Simulation summary

formula  space group  system  theory  remark  result
tetragonal lithium uranium nitride (LiUN2)  #141  -  PBEsol  -  density of states within about 0.2 eV of the Fermi energy 0.773 states/eV per atom; electron spin polarization in an energy window around EF 95.68 %; max. atomic spin moment ms 0.797 μB
monoclinic In3Ga3SSe5  #8  -  HISS  -  computed bandgap 1.92 eV
monoclinic ordered CdS0.75Te0.25  #6  point defect V_Cd⁰ (site 2 of 4), 32-atom supercell  AM05  doubtful  total spin moment per cell 0.001 μB
orthorhombic ordered Cd0.2Hg0.6Zn0.2Se  #44  point defect Cl_Se (site 4 of 5), substitution level 1/15  WC  doubtful: it includes the strain energy of another functional's geometry  substitution energy E_sub 0.15 eV
rhombohedral rubidium lanthanum thallium iodide (RbLaTl2I6)  #146  point defect Cd_Tl (site 1 of 2), substitution level 1/6  r2SCAN  -  total spin moment per cell 1 μB; max. atomic spin moment ms 0.458 μB
hexagonal intermetallic TaIrRh  #194  (10-10) surface plane, 11.4 Å thick film  r2SCAN  -  density of states within about 0.2 eV of the Fermi energy 0.648 states/eV per atom
trigonal ordered Mg0.5Hg0.25Zn0.25S  #156  point defect Tl_Hg, substitution level 1/4  PBEsol  doubtful: the moment doesn't fit the electron count, so bands are partly filled on this k-mesh  total spin moment per cell 0.556 μB; max. atomic spin moment ms 0.108 μB
ZrPd9Sb2  P4/mmm  neutral O interstitial, 24-atom cell  r2SCAN  -  density of states within about 0.4 eV of the Fermi energy 0.409 states/eV per atom